DFT (r2SCAN) run on tetragonal TiTa4W5(101) surface [P4/mmm, #123], 9.4 Å thick layer finished: work function Φ = 3.95 eV
HSE12s run on tetragonal ZrPd4Zn5(110) surface [P4/mmm, #123], 4.3 Å thick layer finished: work function Φ = 4.39 eV
DFT (LDA) run on FePt2Ga [I4/mmm], (100) surface, 7.8 Å film finished: work function Φ = 5.16 eV
DFT-PBEsol run on La4Cu2O [I4/mmm], (100) surface, 4.9 Å film finished: work function Φ = 2.55 eV